Simulation summary

r2SCAN on HSE06 geometries run on h-BN (P63/mmc), Al on B's site next to Be on B's site, at the measured lattice, charge 0, spin 1/2, about C1 symmetry, nucleus: N with 2 B at 1.42 Å and 1 Al at 1.77 Å, 2.7 Å from the atom with the most spin finished: ¹⁴N nuclear quadrupole coupling constant = -1.63 MHz, Voronoi atomic spin population ρ = 0.064 electrons
HSE06 run on wurtzite AlN (P63mc), Ga on Al's site next to Li on Al's site, charge -1, spin 1/2, about Cs symmetry, nucleus: N with 3 Al at 1.82 to 1.85 Å and 1 Li at 1.95 Å, 3.31 Å from the atom with the most spin, mean of 2 alike (remark: the sign means little, as η is near 1) finished: ¹⁴N nuclear quadrupole coupling constant = -0.57 MHz, ηQ = 0.97
r2SCAN on HSE06 geometries run on alpha-aluminum(III) oxide (R-3c), magnesium–nitrogen defect pair (Mg_{Al}–N_{O}), charge +3, spin 1/2, about C1 symmetry, nucleus: N with 2 O at 1.34 to 1.35 Å and 1 Mg at 2.11 Å, part of the defect and with the most spin finished: ¹⁴N nuclear quadrupole coupling constant = 4.86 MHz, Voronoi atomic spin population ρ = 0.638 electrons
PBEsol on HSE06 geometries run on disilicon dinitride oxide (Si2N2O) (Cmc2_1), bismuth atom occupying a silicon lattice site (Bi_{Si}), charge -2, spin 1/2, about C1 symmetry, nucleus: N with 2 Si at 1.64 Å, 2.65 Å from the atom with the most spin (remark: this charge is never the stable one; the sign means little, as η is near 1) finished: ¹⁴N nuclear quadrupole coupling constant = -1.07 MHz
r2SCAN on HSE06 geometries run on beta-trisilicon tetranitride (P6_3/m), aluminum–hafnium defect pair (Al_{Si}–Hf_{Si}), charge 0, spin 1/2, about Cs symmetry, nucleus: N with 3 Si at 1.75 to 1.77 Å, 2.83 Å from the atom with the most spin, mean of 2 alike finished: ¹⁴N nuclear quadrupole coupling constant = -1.18 MHz, Voronoi atomic spin population ρ = 0.109 electrons
r2SCAN on HSE06 geometries run on monoclinic hafnium(IV) oxide (P2_1/c), lanthanum–nitrogen defect pair (La_{Hf}–N_{O}), charge -1, spin 1/2, on the O site with 4 Hf at a mean 2.20 Å, about C1 symmetry, nucleus: N with 3 Hf at 2.17 to 2.24 Å and 1 La at 2.42 Å, part of the defect and with the most spin (remark: this charge is never the stable one) finished: ¹⁴N nuclear quadrupole coupling constant = 5.52 MHz, Voronoi atomic spin population ρ = 0.783 electrons
r2SCAN on HSE06 geometries run on gallium mononitride (GaN), tin–fluorine defect pair (Sn_{Ga}–F_{i}), charge +1, spin 1/2, about C1 symmetry, nucleus: N with 4 Ga at 1.93 to 1.96 Å, 2.74 Å from the atom with the most spin finished: ¹⁴N nuclear quadrupole coupling constant = 0.20 MHz, Voronoi atomic spin population ρ = 0.087 electrons
r2SCAN on HSE06 geometries run on baddeleyite (zirconium(IV) oxide), fluorine–nitrogen defect pair (F_{O}–N_{O}), charge -1, spin 1/2, on the O site with 4 Zr at a mean 2.21 Å and the O site with 3 Zr at a mean 2.09 Å, about C1 symmetry, nucleus: N with 4 Zr at 2.11 to 2.22 Å, part of the defect, 4.58 Å from the atom with the most spin finished: ¹⁴N nuclear quadrupole coupling constant = 0.45 MHz, Voronoi atomic spin population ρ = 0.001 electrons